DFT results

At the DFT-r2SCAN level, Sc5Sb4As (space group I4/mmm) shows a bulk modulus B of 73 GPa. At the DFT-r2SCAN level, GaCo2Sc2 (space group #71) shows a Bader volume averaged over Sc sites of 11.3 Å³, a Bader volume averaged over Co sites of 18.5 Å³ and a Bader volume averaged over Ga sites of 18.9 Å³. According to DFT-r2SCAN, HfCdSiO5 (space group #15) has an avg. Bader charge (Cd) of 1.39 e, an avg. Bader charge (Hf) of 2.78 e, an avg. Bader charge (Si) of 3.32 e and an avg. Bader charge (O) of -1.50 e. At the r²SCAN+rVV10 level, InSrK2As2 (space group #26) shows a g(E_F) of 0.21 per eV per atom.